Calculated properties

Cd$_{2}$SeTe$_{5}$Zn$_{4}$ (P3m1, trigonal), neutral v$_\text{Te}$ defect (site 2 of 5), 36-atom cell by PBEsol → calculated widest gap near the Fermi level 0.364 eV, calculated gap between filled and empty levels 0.364 eV